Calculated properties

harmonic transition-state theory on r2SCAN+rVV10//rev-vdW-DF2 gives *BHF₂ → *BF₂ + *H over Ru(0001) (remark: the same calculation in rev-vdW-DF2 missed its lab check on barriers) a log10 of the backward rate constant in s⁻¹ (300 °C, per site at unit coverages) of 12.0 and a log10 of the reaction probability per collision from the gas (300 °C) of 0.0.